At the DFT-PBEsol level, Fe6CoPt (#123) shows a net spin moment of 2.30 μB/atom.
According to DFT-r2SCAN, HfMn9O20 (#12) has a net spin moment of 0.90 μB/atom.
According to DFT-PBE, LiScFe2O4 (P4/mmm) has a net spin moment of 0.70 μB/atom.
At the DFT-PBE level, MnFe4Co3 (#35) ((001)-plane biaxial strain: -0.75%) shows a net spin moment of 2.08 μB/atom.
According to DFT-PBEsol, WTiV2O8 (C2/m) (+1.5% uniaxial strain along [100]) has a net spin moment of 0.31 μB/atom.
According to DFT-PBE, TiZn2 (Fd-3m) (started as R32) has a net spin moment of 0.37 μB/atom.
At the DFT-PBE level, IrCo2 (#156) ((0001)-plane biaxial strain: -2%) shows a net spin moment of 0.00 μB/atom.
According to DFT-PBEsol, MnTe (#194) (at a pressure of 0.5 GPa) has a net spin moment of 0.00 μB/atom.
At the DFT-PBE level, a 2D slab of NiBr2 (in-plane uniaxial ε = +2%, ⊥ shortest lattice translation, other dimensions kept constant) shows a net spin moment of 0.67 μB/atom.
According to DFT-PBE, NbMnB2 (Amm2) (spins alternating (001) planes) has a net spin moment of 0.00 μB/atom.
According to DFT-PBE, Eu2SeTe (#166) has a net spin moment of 3.49 μB/atom.
At the DFT-PBE level, Sr2RuNbO6 (#87) ((001)-plane biaxial strain: -1.5%) shows a net spin moment of 0.10 μB/atom.